compound  space group  system  observed  method  remark  result
CsCrAsPTe7  P1  -  -  LDA  doubtful: it includes the strain energy of another functional's geometry  enthalpy of mixing ΔH_mix from the C2 end members CsCrP2Te7 and CsCrAs2Te7 -0.849 meV/atom
InSb  -  slab cut parallel to the (110) plane, ~11 Å thick, outermost Sb replaced by Bi  -  LDA  -  EA 3.95 eV
Bi2InSbS2Te4  -  Pb_Bi center (site 2 of 2) in a sheet, substituted fraction x = 1/4  -  PBE  doubtful: it includes the strain energy of another functional's geometry  substitution energy 0.45 eV
ordered Cd0.5Zn0.5S  #186  (10-10) surface plane, t_film = 10.4 Å  -  PW91  -  ionisation energy 5.78 eV
WSiGe  #59  (010) surface plane, t_film = 12.1 Å  -  MACE-MPA-0 (machine-learned potential)  -  surface energy 1.66 J m⁻²
PtPdAuIn  #25  -  -  PBE  -  S-wave velocity of the polycrystalline material 1.637 km/s; θ_D from elastic constants 213.1 K
α-quartz SiO2  #154  (0001) surface plane, t_film = 7.3 Å  SiO2 (amorphous): ionisation energy = 9.4 eV  r2SCAN  -  ionisation energy 8.78 eV
SrCuOS  Pm  As substituting for S (next to 1 Cu), 1 in 8  -  LDA  -  density of electronic states g(E) within roughly 0.4 eV on either side of the Fermi level 0.249 states/eV per atom